Calculated properties

GeSSe (space group P3m1) by r2SCAN+D3(BJ)-ATM => bulk modulus B0 37 GPa
W3MoS8 (space group P-6m2) by vdW-DF-cx => volume per atom 17.7 Å^3/atom
SrTi2SnS6 (space group P4/mmm), at 4 GPa by MACE-MPA-0 (machine-learned potential) => volume per atom 20.5 Å^3/atom
anatase-type ZrO2 (space group I41/amd) by DFT (LDA) => a-axis length 3.976 angstrom, unit cell dimension c 10.60 angstrom, density ρ 4.883 g cm⁻³, average nearest-neighbor distance 2.054 angstrom [measured: ZrO2 (phase not stated): density 6.1 g/cm³ (ceramic, approximate value)]